DFT results

[TASK on r2SCAN+rVV10 geometries] short-circuited Ru(0001)/Hf0.5Zr0.5O2(111)/Ru(0001) capacitor with a polar Pca2_1 film, 6 cation planes thick, ordered alloy, hcp Ru strained to fit the film, abrupt single-domain model, polarization counted from cubic fluorite, with 1/2 O removed and 1/2 N added for each outermost cation at its top interface, polarized away from the top interface (remark: not checked against measurements): change in conduction band offset at the top electrode relative to the stoichiometric interface = -0.18 eV
[PBEsol on r2SCAN+rVV10 geometries] short-circuited Mo(110)/Hf0.5Zr0.5O2(001)/Mo(110) capacitor with a polar Pca2_1 film, 8 cation planes thick, ordered alloy, bcc Mo strained to fit the film, abrupt single-domain model, polarization counted from cubic fluorite, with 1/2 O removed for each outermost cation at its top interface, polarized away from the top interface (remark: not checked against measurements): change in conduction band offset at the top electrode relative to the stoichiometric interface = -0.12 eV
[LDA on r2SCAN+rVV10 geometries] a shorted capacitor of polar (Pca21) Hf0.5Zr0.5O2 (001) between W(110) electrodes, 8 cation planes thick, ordered alloy, bcc W strained to fit the film, abrupt single-domain model, polarization counted from cubic fluorite, with 1/2 O removed for each outermost cation at its top interface, polarized toward the top interface (remark: not checked against measurements): change in conduction band offset at the top electrode relative to the stoichiometric interface = -0.75 eV
[TASK on r2SCAN+rVV10 geometries] polar tetragonal (P4mm) PbTiO3(001) slab between the (001) faces of two short-circuited platinum electrodes, 17 cation planes thick, ending in PbO, fcc Pt strained to fit the film, abrupt single-domain model, with La in place of all the outermost cations at its top interface, polarized toward the top interface (remark: not checked against measurements; carriers spilled into the film in r2SCAN+rVV10, so barriers and fields reflect a pinned band edge, not the interface): change in conduction band offset at the top electrode relative to the stoichiometric interface = -1.54 eV
[TASK on r2SCAN+rVV10 geometries] parallel-plate capacitor of wurtzite-type Al0.67Sc0.33N(0001) with both Pt(111) plates grounded, 8 cation planes thick, ordered alloy with zigzag chains of the rarer cation, fcc Pt strained to fit the film, abrupt single-domain model, with 2/3 N added for each outermost cation at its top interface, polarized away from the top interface (remark: not checked against measurements; an electrode reconstructed): change in conduction band offset at the top electrode relative to the stoichiometric interface = 0.48 eV
[TASK on r2SCAN+rVV10 geometries] a shorted capacitor of wurtzite Al0.67Sc0.33N (0001) between Al(111) electrodes, 8 cation planes thick, ordered alloy with zigzag chains of the rarer cation, fcc Al strained to fit the film, abrupt single-domain model, with 1/3 N added for each outermost cation at its top interface, polarized toward the top interface (remark: not checked against measurements; an electrode reconstructed; an electrode reconstructed in the reference capacitor): change in conduction band offset at the top electrode relative to the stoichiometric interface = -0.33 eV
[RPBE on r2SCAN+rVV10 geometries] orthorhombic (Pca2_1) Hf0.5Zr0.5O2(001) ferroelectric capacitor with Ti-terminated TiN(111) electrodes at zero bias, 8 cation planes thick, ordered alloy, rock-salt TiN strained to fit the film, abrupt single-domain model, polarization counted from cubic fluorite, with Ti in place of all the outermost cations at its top interface, polarized away from the top interface (remark: not checked against measurements; the film became distorted at an interface; the reference film became distorted at an interface): change in conduction band offset at the top electrode relative to the stoichiometric interface = 0.42 eV